We ran r2SCAN, Reuss's bound at 300 K on CrGeO4 (space group I41md) and found that its bulk modulus in the Reuss approximation at room temperature from the r2SCAN meta-GGA is 244.4 GPa. We ran phonons alone in r2SCAN, at 300 K on CaNiSi2 (space group Cmcm) and found that its electronic mean free path ℓ at room temperature calculated with r²SCAN is 7.5 nm. We ran perturbation theory (r2SCAN) on Cu2Ga2TeS3 (space group C2) and found that its ion-clamped dielectric constant passed to AMSET is 8.6. We ran DFT-r2SCAN on Zr2N (space group P42/mnm) and found that its r2SCAN resistivity of a square wire of width 8 nm at room temperature, including any spin-orbit correction is 22.3 μΩ-cm, its τ_Drude (300 K, r2SCAN, SOC-corrected where applicable) is 11.3 fs, its ρph(77 K) from Ziman's formula (r2SCAN, with any SOC correction) is 2.68 μΩ-cm, its ħω_p (r2SCAN, incl. any SOC correction) is 3.98 eV, its temperature coefficient of the phonon-limited resistivity at room temperature (r2SCAN, with any spin-orbit correction) is 0.420 % per K and its ratio of the largest to the smallest principal resistivity is 2.81.